Formula; Space group; System; Method; Remark; Result
Al; P31m; neutral Al vacancy (site 1 of 4), 54-atom cell, from the pure elements; HSE06; doubtful: it includes the strain energy of another functional's geometry; ΔEf 0.5 eV
GaNi2Sc(110); Fm-3m; 10.5 Å film; r²SCAN+rVV10; -; electronic density of states near the Fermi level (within about 0.2 eV) 0.655 states/eV per atom